Computed values

compound  symmetry  system  functional  remark  result
scandium indium sulfide Sc3InS6  R3  V_In  HSE06  -  transition level above valence band (+1/-3) 1.03 eV; transition level below conduction band (+1/-3) 1.37 eV
Cd4S3Se  Pmn21  S_Cd, position 2a, x/a = 0, y/b = 0.82, z/c = 0.48  r2SCAN+rVV10 with HSE06 band edges  -  emission width at 300 K (electron capture at charge +1) 0.42 eV
4H-CSi  -  -  r2SCAN with HSE06 band edges  -  p type limit above valence band -0.67 eV; n type limit below conduction band -1.26 eV
copper scandium hafnium sulfide CuScHfS4  Imma  Mg_Cu, defect formation energy minimized over growth conditions  r2SCAN with HSE06 band edges  further charges may be stable  formation energy with Fermi level at valence band top (charge +1) -0.81 eV; formation energy with Fermi level at valence band top (charge 0) 0.09 eV
cobalt palladium selenide CoPd2Se2  Ibam  (110) surface plane, top layer half a layer of Se, then 2 Pd and, on the other side, top layer half a layer of Se, then Pd  r2SCAN  -  mean surface energy 0.89 J/m²; mean tensile surface stress averaged over directions 0.6 N/m
BaCa2(CO3)2F2  Cmcm  Cl on O's site, site 8g at 0.14 0.63 0.25  r2SCAN with HSE06 band edges  -  unpaired electrons (charge +1) 0.00; unpaired electrons (charge 0) 1; unpaired electrons (charge -1) 0.00
lanthanum yttrium oxide LaY3O6  C2  neutral V_La, under La-rich growth conditions, 2a site at x = 0, y = 0, z = 0  r2SCAN  -  formation energy 12.72 eV
magnesium zinc oxide MgZn7O8  Cm  Zn_i  HSE06  further charges may be stable  transition level above valence band (+2/+1) 2.64 eV; transition level below conduction band (+2/+1) 0.18 eV; transition level above valence band (+1/0) 2.77 eV; transition level below conduction band (+1/0) 0.04 eV
cadmium selenide CdSe  P63mc  Se_Cd, position 2a, x/a = 0, y/b = 0, z/c = 0  r2SCAN+rVV10 with HSE06 band edges  further charges may be stable  emission width at 300 K (electron capture at charge +1) 0.40 eV
perovskite KNiF3  Pm-3m  (100) surface, ending in KF over NiF2, from the bulk band edges  r2SCAN+U  -  ionization potential 6.00 eV
intermetallic LaNiSn2(010)  Cmcm  top layer Sn, then La  r2SCAN  -  work function 4.50 eV
cubic Sc2O3  Ia-3  Zr on Sc's site next to Zr on Sc's site  HSE06  shallow levels aren't counted  highest stable charge 2 e; lowest stable charge -2 e
BaAu2SiTe4  I222  (001) surface, ending in AuTe2 over BaSi, from the bulk band edges  r2SCAN+rVV10  -  electron affinity 4.46 eV
magnesium mercury selenide Mg3Hg2Se5  I-4m2  (1110) surface plane, top layer Mg3Hg2Se5, then Mg3Hg2Se5, from the bulk band edges  r2SCAN+rVV10  -  ionization potential 5.79 eV
chromium tantalum sulfide CrTa2S6  C2/m  -  r2SCAN+rVV10  -  magnetic moment 0.28 μB/atom
cesium samarium zinc telluride CsSmZnTe3  Cmcm  (001) surface plane, top layer half a layer of CsZnTe, then Te, from the bulk band edges  r2SCAN+rVV10  4f levels left out  electron affinity 2.95 eV